Computed values

Compound, Space group, Case, Theory, Result
Ti6MoCo5, Cmmm, -, r2SCAN meta-GGA, atomic volume 13 Å3/atom
monoclinic K2MoO3S, "C2/m, no. 12", "neutral O vacancy (VO) (2-fold site), 28-atom host supercell, chemical potentials taken from the elemental phases", r2SCAN+D3(BJ)-ATM, formation energy 5.1 eV